First-principles data

CaMg6Zn6 [P6/mmm] | r2SCAN+D3(BJ)-ATM | volume 18 Å³/atom